First-principles data

- CH$_3$CH(CH$_3$)CH$_2$C(CH$_3$)CH$_3$ on Ru(10$\bar{1}$5): rev-vdW-DF2 (remark: this method missed its lab check) formation energy with CH$_4$(g) and H$_2$(g) as reference states 3.13 eV
- CH$_3$O adsorbed on Mo(110) already carrying 7.1 F adatoms per square nanometre, 1.12 nm² cell: optB88-vdW//rev-vdW-DF2 (remark: the same calculation in rev-vdW-DF2 missed its lab check on clean surfaces) reaction energy to form it from the gases CH$_4$, H$_2$O and H$_2$ -0.50 eV, E$_{ads}$ − E$_{ads}$(clean surface), positive if weaker 0.13 eV
- a-InGaZnO$_4$ with interstitial O, at a site where it rests at charge 0 as a peroxide ion, with O bonded to Ga at 1.91 Å, In at 2.13 Å, and O bonded to In at 2.19 Å, In at 2.33 Å, Fermi level at the conduction band minimum, against ½O2: HISS (remark: a learned potential made the glass; not checked against measurements, and a related check on crystals missed; one site in one model) formation energy in charge state 0 0.77 eV